Q: What does GAM give for the N1 Ni3(11-20) surface in P6<sub>3</sub>22 (9.1 Å film)?
A: The calculated band gap is 0.0 eV.

Task: estimate the r2SCAN+SOC result for the Ga1 O1(001) surface in P4<sub>1</sub>2<sub>1</sub>2 (6.7 Å film).
Answer: calculated band gap 0.0 eV